Computed values

PBEsol run on Zr2TiHfN4 [I4/mmm] (remark: without LO-TO splitting) finished: maximum zone-center phonon frequency (no LO-TO splitting) = 559 cm⁻¹
r2SCAN run on VNi5 [C2/m], +0.5% [001] uniaxial strain (remark: without LO-TO splitting) finished: maximum zone-center phonon frequency (no LO-TO splitting) = 284 cm⁻¹
PET-OMat-S (machine-learned potential) run on ordered ZnSe0.25S0.5Te0.25 [Cm], +2.4% [100] uniaxial strain (remark: without LO-TO splitting) finished: maximum zone-center phonon frequency (no LO-TO splitting) = 271 cm⁻¹
HISS run on Zr2N2Se [P63/mmc], biaxially strained by +1% in the (0001) plane (remark: without LO-TO splitting) finished: maximum zone-center phonon frequency (no LO-TO splitting) = 707 cm⁻¹
r2SCAN run on LuIn2Te2S2 [Cm] (remark: without LO-TO splitting) finished: maximum zone-center phonon frequency (no LO-TO splitting) = 241 cm⁻¹
PET-OMAD-S (machine-learned potential) run on Zr3CN2 [Cm] (remark: without LO-TO splitting) finished: maximum zone-center phonon frequency (no LO-TO splitting) = 562 cm⁻¹
PBEsol run on LaZnPO [R-3m], -1.5% [11-20] uniaxial strain (remark: without LO-TO splitting) finished: maximum zone-center phonon frequency (no LO-TO splitting) = 409 cm⁻¹
MACE-MPA-0 (machine-learned potential) run on SrB2SiS6 [P1] (remark: without LO-TO splitting) finished: maximum zone-center phonon frequency (no LO-TO splitting) = 628 cm⁻¹
r2SCAN run on TiInSeS [R3m], on the lattice of ZrInSeS (remark: without LO-TO splitting) finished: maximum zone-center phonon frequency (no LO-TO splitting) = 318 cm⁻¹
PBEsol run on CaFeRuGe2 [I-4m2] (remark: without LO-TO splitting) finished: maximum zone-center phonon frequency (no LO-TO splitting) = 288 cm⁻¹
PBEsol run on ordered BaZnGe0.5Sn0.5 [P-6m2] (remark: without LO-TO splitting) finished: maximum zone-center phonon frequency (no LO-TO splitting) = 196 cm⁻¹
PBEsol run on AgAu2 [C2/m] (remark: without LO-TO splitting) finished: maximum zone-center phonon frequency (no LO-TO splitting) = 161 cm⁻¹
r2SCAN run on Sc8Zr2ZnHg [I4/mmm] (remark: without LO-TO splitting) finished: maximum zone-center phonon frequency (no LO-TO splitting) = 222 cm⁻¹
PET-OMAD-S (machine-learned potential) run on Ga3B2P3Sb2 [R3m], biaxially strained by +0.5% in the (0001) plane (remark: without LO-TO splitting) finished: maximum zone-center phonon frequency (no LO-TO splitting) = 687 cm⁻¹
SOGGA run on RhPdCuAl [F-43m] (remark: without LO-TO splitting) finished: maximum zone-center phonon frequency (no LO-TO splitting) = 301 cm⁻¹
r²SCAN+rVV10 run on MoV2S6 [R-3], +2.4% uniaxial strain along [11-20] (remark: without LO-TO splitting) finished: maximum zone-center phonon frequency (no LO-TO splitting) = 437 cm⁻¹